DFT (r2SCAN) predicts that SnInPt2 in Pmmn, No. 59 has a colour CIELAB (L*) of 80, a colour CIELAB (a*) of 5, a colour CIELAB (b*) of 10 and a colour CIELAB (C*) of 11.
DFT (r2SCAN) gives RhLaCa2 in Cmcm, No. 63 a colour CIELAB (L*) of 78, a colour CIELAB (a*) of 1, a colour CIELAB (b*) of 5 and a colour CIELAB (C*) of 5.
r2SCAN+rVV10 gives La2PdTe in Cmcm a colour CIELAB (L*) of 65, a colour CIELAB (a*) of -1, a colour CIELAB (b*) of 3 and a colour CIELAB (C*) of 4.
r2SCAN+rVV10 gives Ta2TeSe2 in C2/m, No. 12 a colour CIELAB (L*) of 67, a colour CIELAB (a*) of -2, a colour CIELAB (b*) of 4 and a colour CIELAB (C*) of 4.
DFT (r2SCAN) gives La4RhSi in C2/c a colour CIELAB (L*) of 79, a colour CIELAB (a*) of -1, a colour CIELAB (b*) of 4 and a colour CIELAB (C*) of 4.
DFT (r2SCAN) gives Ni2Ca2Ge2N in C2/m, No. 12 a colour CIELAB (L*) of 74, a colour CIELAB (a*) of 2, a colour CIELAB (b*) of 5 and a colour CIELAB (C*) of 5.
DFT (r2SCAN) gives Ga3IrSr4 in Pmm2, No. 25 a colour CIELAB (L*) of 74, a colour CIELAB (a*) of -3, a colour CIELAB (b*) of 1 and a colour CIELAB (C*) of 3.
DFT (r2SCAN) gives MgPd4Sb2 in P4/mmm a colour CIELAB (L*) of 63, a colour CIELAB (a*) of 25, a colour CIELAB (b*) of 4 and a colour CIELAB (C*) of 25.
DFT (r2SCAN) gives SnAuMgSc in Pmmm, No. 47 a colour CIELAB (L*) of 79, a colour CIELAB (a*) of -1, a colour CIELAB (b*) of 1 and a colour CIELAB (C*) of 1.
DFT (r2SCAN) gives AlPd12Ti3 in P4/mmm, No. 123 a colour CIELAB (L*) of 85, a colour CIELAB (a*) of 2, a colour CIELAB (b*) of 4 and a colour CIELAB (C*) of 5.
r2SCAN+rVV10 gives BaSrPtZn in R3m a colour CIELAB (L*) of 76, a colour CIELAB (a*) of 6, a colour CIELAB (b*) of 3 and a colour CIELAB (C*) of 7.
DFT (r2SCAN) gives Ru5Ta2P in Pbam, No. 55 a colour CIELAB (L*) of 78, a colour CIELAB (a*) of 1, a colour CIELAB (b*) of -3 and a colour CIELAB (C*) of 3.